First-principles data

Ga4GeSb2Se (I-42m, No. 121) by r²SCAN+rVV10 shifted to the HSE06 gap → index of refraction at 589 nm for light polarized perpendicular to the c-axis 4.31, n (E ∥ c, λ = 589 nm) 4.66
TlUSbO6 (Imma, No. 74) by r²SCAN shifted to the HSE06 gap → RI at 589 nm (along a) 2.06, real part of the refractive index for E ∥ b at 589 nm 2.10, n (E ∥ c, λ = 589 nm) 2.06
KLaVS4 (P-1) by r²SCAN+rVV10 shifted to the HSE06 gap → RI at 589 nm (vibration direction 37° from a) 2.01, principal index of refraction at λ = 589 nm with vibration direction 46° from c 2.41, index of refraction at 49° to the b-axis for a wavelength of 589 nm 2.88
C2S2Cl4 (P21/c, No. 14) by r²SCAN+rVV10 shifted to the HSE06 gap → principal index of refraction at λ = 589 nm with vibration direction 18° from c 1.84, real part of the refractive index for E ∥ b at 589 nm 1.91, RI at 589 nm (vibration direction 27° from a) 1.99
Ba4Nb2TcO12 (R3m, No. 160) by r²SCAN shifted to the HSE06 gap → index of refraction at 589 nm for light polarized perpendicular to the c-axis 2.01, n (E ∥ c, λ = 589 nm) 2.22
Li3MoO4 (Pmmn, No. 59) by r²SCAN+U shifted to the HSE06 gap → RI at 589 nm (along a) 2.14, real part of the refractive index for E ∥ b at 589 nm 1.76, n (E ∥ c, λ = 589 nm) 2.05
SrV(PO4)2 (P-1, No. 2) by r²SCAN+U shifted to the HSE06 gap → index of refraction at 36° to the b-axis for a wavelength of 589 nm 1.68, principal index of refraction at λ = 589 nm with vibration direction 24° from c 1.84, RI at 589 nm (vibration direction 48° from a) 1.88
C18H32CuN2O16 (P-1) by r²SCAN+rVV10 shifted to the HSE06 gap → RI at 589 nm (vibration direction 5° from a) 1.47, index of refraction at 26° to the b-axis for a wavelength of 589 nm 1.67, principal index of refraction at λ = 589 nm with vibration direction 51° from c 1.73
CaBiCuSe3 (P21/m) by r²SCAN shifted to the HSE06 gap + spin-orbit coupling → principal refractive index at 589 nm (axis close to the bc-plane normal) 3.81, real part of the refractive index for E ∥ b at 589 nm 3.83, principal index of refraction at λ = 589 nm with vibration direction 5° from c 4.18
C7H6BNO2 (Fdd2, No. 43) by r²SCAN+rVV10 shifted to the HSE06 gap → RI at 589 nm (along a) 1.73, real part of the refractive index for E ∥ b at 589 nm 2.13, n (E ∥ c, λ = 589 nm) 1.77
KUBS4 (P21/m, No. 11) by r²SCAN shifted to the HSE06 gap → n(589 nm) nearly ⊥ ab 2.34, real part of the refractive index for E ∥ b at 589 nm 2.62, RI at 589 nm (vibration direction 4° from a) 2.68
C16H32N4O8S2 (P-1) by r²SCAN+rVV10 shifted to the HSE06 gap → RI at 589 nm (vibration direction 28° from a) 1.57, index of refraction at 24° to the b-axis for a wavelength of 589 nm 1.77, principal index of refraction at λ = 589 nm with vibration direction 58° from c 1.83